1. Al4GeO8 (space group #12), at a temperature of 600 K: r2SCAN median speed (heat carriers along the best direction) 3.7 km/s, median lifetime (heat carriers along the best direction) 2.5 ps
2. NaNiIO6 (space group P312), at 600 K: r2SCAN median speed (heat carriers along the worst direction) 1.4 km/s, median lifetime (heat carriers along the worst direction) 5.7 ps
3. MgO (space group #72), at a temperature of 600 K: r2SCAN median speed (heat carriers along the best direction) 4.8 km/s, median lifetime (heat carriers along the best direction) 4.4 ps
4. VMoO5 (space group #8), at a temperature of 300 K: r2SCAN+U median speed (heat carriers along the worst direction) 2.0 km/s, median lifetime (heat carriers along the worst direction) 12 ps